[r²SCAN] TaBSi2 (space group P3m1): formation energy = 0.10 eV atom⁻¹
[GGA-PBE] In8P2As3Sb3 (space group No. 156): formation energy = -0.15 eV atom⁻¹
[SevenNet-0 (machine-learned potential)] SrCaCo4As4 (space group C2/m): formation energy = -0.63 eV atom⁻¹
[PBE+D3] Zn6SeTe5 (space group Cm) (remark: doubtful: it includes the strain energy of another functional's geometry): formation energy = -0.45 eV atom⁻¹
[GGA-PBE] half-Heusler VNiSb: formation energy = -0.13 eV atom⁻¹
[GGA-PBEsol] L11 CuPt (space group No. 166): formation energy = -0.15 eV atom⁻¹
[rev-vdW-DF2] PbTiTe3 (space group No. 160): formation energy = -0.47 eV atom⁻¹
[DFT-LDA] TiSn3S7Se (space group No. 156) (remark: doubtful: it includes the strain energy of another functional's geometry): formation energy = -0.70 eV atom⁻¹